Task: estimate the rev-vdW-DF2 result for TaTiVHfS8 in P2/m, no. 10.
Answer: volume 19.4 A^3/atom

Q: What does PET-OMat-S (machine-learned potential) give for La2Zn2SiGe in P-6m2, no. 187?
A: The volume is 23.0 A^3/atom.

Q: What does r2SCAN meta-GGA give for Ag2ClI in P3m1, no. 156 (uniaxially strained by +1% along [11-20])?
A: The volume is 31.0 A^3/atom.

Q: What does PET-OMat-S (machine-learned potential) give for HfTa2Ge2 in P4/mbm, no. 127?
A: The volume is 17.4 A^3/atom.

Task: estimate the MACE-MPA-0 (machine-learned potential) result for MgCd4Zn3S8 in P3m1.
Answer: volume 23.6 A^3/atom

Task: estimate the DFT-LDA result for Sc2AsTe in R-3m, no. 166 (uniaxially strained by +3% along [11-20]).
Answer: volume 21.7 A^3/atom

Q: What does rev-vdW-DF2 give for GaAs5 in Cc (at 4 GPa)?
A: The volume is 20.1 A^3/atom.

Q: What does PET-OMAD-S (machine-learned potential) give for Sr3Au6Zn3AlGa2 in F222, no. 22 (-1.5% biaxial strain parallel to (010))?
A: The volume is 20.7 A^3/atom.